Computed values

According to PET-OMAD-S (machine-learned potential), the (110) surface plane of tetragonal TaNbC₂ (P4/mmm) (4.5 Å film) has a surface energy per unit area of 1.71 J/m^2.
At the SCAN level, trigonal Al₂NAs (P3m1) shows a D(E) averaged from about 0.4 eV below to about 0.4 eV above E_F of 0.075 states/eV per atom.
At the GGA-PBE level, the (100) surface of NbW2 (I4/mmm) (4.8 Å film) shows a computed E_gap of 0.00 eV.
At the WC level, a (110) thin film of PdHg (about 11 Å thick, with In for the outermost Hg) shows a work function of 4.50 eV.
At the HSE level, a 2D sheet of TiAsCl (remark: doubtful) shows an ionisation energy of 5.32 eV.
According to GGA-PBE, the (110) surface plane of tetragonal Ni₃Zn₂Ga (P4/mmm) (3.9 Å film) has a mean nearest-neighbor separation of 2.444 angstrom, a film thickness (nucleus to nucleus) of 2.672 angstrom and a min. internuclear distance of 2.431 angstrom.
At the PET-OMat-S (machine-learned potential) level, the (110) surface of Ni2MnFe (P4/mmm) (5.6 Å film) shows a surface energy per unit area of 2.16 J/m^2.
At the PBE+U level, rhombohedral bismuth ferrite shows a maximum local spin moment of 4.181 μB. Experimentally, it has an ordered moment of 3.8 μB (for Fe, approximate).
At the GGA-PBEsol level, monoclinic TiV₃Co₂Pd₂Si₄ (Pm) shows a ΔE_f of -0.67 eV atom⁻¹.
At the SCAN level, Cs substituting for Ac in Ac (Fm-3m) (6.25% Cs) shows a D(E) averaged from about 0.4 eV below to about 0.4 eV above E_F of 1.493 states/eV per atom.
According to GGA-PBE, the (112̄0) surface plane of rhombohedral MgZrN₂ (R3̄m) (4.8 Å film) has a surface energy per unit area of 2.75 J/m^2.
According to GGA-PBEsol, the (100) surface plane of orthorhombic HfTiB₂ (Pmn2₁) (9.4 Å film) has a mean nearest-neighbor separation of 2.069 angstrom, a film thickness (nucleus to nucleus) of 8.011 angstrom and a min. internuclear distance of 1.732 angstrom.
At the DFT-LDA level, monoclinic H₄MnO₂BrCl (Cm) (remark: not the ground state; doubtful: it includes the strain energy of another functional's geometry) shows an excess enthalpy over a mechanical mixture of C2/m H₄MnO₂Cl₂ and C2/m H₄MnO₂Br₂ of 3.649 meV per atom.
At the optB88-vdW level, the (100) surface plane of orthorhombic copper diselenide (5.0 Å film) (remark: doubtful: it includes the strain energy of another functional's geometry) shows a surface energy per unit area of 0.53 J/m^2.
At the SCAN level, a (0001) thin film of niobium disilicide (NbSi₂) (about 13 Å thick, with Ta for the outermost Nb) shows a work function of 4.30 eV.
At the GGA-PBE level, the (010) surface plane of orthorhombic Si₃GeSn₂ (Imm2) (8.3 Å film, hydrogen-capped) shows a computed minimum direct energy gap of 0.694 eV.
According to GGA-PBE, a neutral vacancy on the Mg sublattice (VMg) in trigonal MgCdSe₂ (P3m1) (36-atom cell) (remark: doubtful: the moment doesn't fit the electron count, so bands are partly filled on this k-mesh) has a M_tot per cell of 1.5 μB and a maximum local spin moment of 0.176 μB.
At the GGA-PBEsol level, a neutral vacancy on the Au sublattice (VAu) in orthorhombic Li₂AgAuO₂ (Fmmm) (36-atom cell) shows a mean radial displacement of the defect's first coordination shell (positive outward) of 0.080 angstrom and a maximum host-atom displacement of 0.175 angstrom.
According to GGA-PBE, a 2D sheet of SiGe₅As₃P₃ has an EA of 3.94 eV.
According to rSCAN, the (112̄0) surface plane of trigonal SnGe₂SeTe₂ (P3m1) (8.3 Å film) has an EA of 4.05 eV.
At the rSCAN level, a sheet of ZrSnS4 (P2/m) (1 layer) (remark: doubtful: it includes the strain energy of another functional's geometry) shows a ΔE_f of -1.09 eV atom⁻¹.
At the HSE level, triclinic La₄ScIn₃O₁₂ (P1̄) shows a computed E_gap of 5.06 eV.
At the SevenNet-l3i5 (machine-learned potential) level, Ba2SO5 (C2/m) shows a shear modulus (VRH average) of 11.10 GPa, a Hill Young's modulus E_H of 30.00 GPa, a maximum phonon frequency at Γ (simulation cell) of 1074 cm-1, a ν_VRH of 0.351, a longitudinal sound speed in the polycrystalline material of 3.341 km s⁻¹ and a S-wave velocity of the polycrystalline material of 1.601 km s⁻¹.
According to GGA-PBE, the (11-20) surface of Au2CuSn3 (R-3c) (3.7 Å film) has a D(E) averaged from about 0.2 eV below to about 0.2 eV above E_F of 0.622 states/eV per atom.